First-principles data

- Hf2PtS6 (P-3m1), +1% uniaxial strain along [11-20]: r2SCAN+D3(BJ) average volume per atom 21.2 Å³ per atom
- calcium silver arsenide (CaAgAs) (#139), in the CaLiAs lattice: OFR2 electronic DOS in a window of about ±0.2 eV centered on the Fermi energy 0.435 states/eV per atom
- Mn2Fe3 (C2/m): DFT (PBEsol) electronic DOS in a window of about ±0.2 eV centered on the Fermi energy 1.420 states/eV per atom, electron spin polarization in an energy window around EF 47.90 %, modulus of rigidity (Hill average) 99.59 GPa, Young's modulus E in the Hill approximation 263.3 GPa, maximum local spin moment 2.066 μB, Poisson's ratio from the Hill-averaged bulk and shear moduli 0.322
- francium potassium iodide (FrKI2) (#166), -3% biaxial strain parallel to (0001): DFT (LDA) calculated band-gap energy 3.24 eV